{"compound": "monoclinic HfO2", "space_group": "P2_1/c", "system": "Ru interstitial defect (Ru_i), charge +3, spin 1/2, about Ci symmetry, nucleus: O with 4 Hf at 2.15 to 2.71 Å and 1 Ru at 2.18 Å, 2.18 Å from the atom with the most spin, mean of 2 alike", "method": "HSE06", "isotropic ¹⁷O hyperfine coupling a [MHz]": 0.09, "axial ¹⁷O hyperfine coupling b (A∥ = a + 2b) [MHz]": -1.82, "quadrupole coupling eQVzz/h of ¹⁷O [MHz]": -5.52, "field-gradient asymmetry η": 0.34, "net spin on the atom (in its Voronoi cell) [electrons]": 0.000, "net p spin on the atom (in its PAW sphere) [electrons]": -0.003}
{"compound": "low quartz (SiO2)", "system": "P–vacancy complex (P_Si–V_O), charge 0, spin 1/2, about C1 symmetry, nucleus: O with 1 Si at 1.62 Å and 1 P at 1.64 Å, 4.11 Å from the atom with the most spin", "method": "r²SCAN on HSE06 geometries", "remark": "in a test radical the isotropic part was over 25% off the all-electron value", "isotropic ¹⁷O hyperfine coupling a [MHz]": -97.2, "axial ¹⁷O hyperfine coupling b (A∥ = a + 2b) [MHz]": -16.1}